Computed values

| Crystal | Symmetry | Functional | E_form [eV atom⁻¹] | experiment |
|---|---|---|---|---|
| Ba2Ir3Ge3 | P63/mcm | r2SCAN+rVV10 | -0.4 | - |
| Hf2CuB3 | P-3m1, #164 | r²SCAN | -0.7 | - |
| Mg7Hg6ReTe14 | R3 | r2SCAN+rVV10 | -0.5 | - |
| Cs6Ag3Ta2SbTe12 | Fddd, #70 | r2SCAN+rVV10 | -0.7 | - |
| LiSbS2 | Pnma, #62 | rev-vdW-DF2 | -0.7 | - |
| AlAsS4 | P2_1/c, #14 | HSE06+D3 | -0.5 | - |
| BeNiF6 | R-3, #148 | HSEsol | -2.1 | - |
| Co3GeAs2 | P-62m | r²SCAN | 0.0 | - |
| KGeP | R3m, #160 | HSE06+D3 | -0.4 | - |
| Nb32Ge15B | Cm | GGA-PBEsol | -0.5 | - |
| VW4O12 | Immm, #71 | r²SCAN | -2.2 | - |
| SnMo2F8 | P-1, #2 | r²SCAN | -2.5 | - |
| Sc8Zr28AuC32SCl6 | P3m1, #156 | r²SCAN | -1.1 | - |
| Ni2RuW3O12 | Cmm2, #35 | r²SCAN | -1.8 | - |
| Pd4S (tetrapalladium sulfide) | I4/mmm, #139 | r²SCAN | -0.2 | Pd4S (P-421c): formation enthalpy -67 kJ/mol, or -0.139 eV/atom (298 K) |
| Ga16RhSn6SbO40 | P1, #1 | r2SCANh | -1.9 | - |